Q: What does HSE06 give for a defect pair of a vacancy on the oxygen sublattice and zirconium at the lanthanum position in hexagonal La2O3 (charge -2, spin 3/2, on the O site with 4 La at a mean 2.39 Å, about C3v symmetry, nucleus: O with 4 La at 2.34 to 2.49 Å, 5.9 Å from the atom with the most spin)?
A: The p-orbital spin population in the atom's PAW sphere is 0.003 electrons.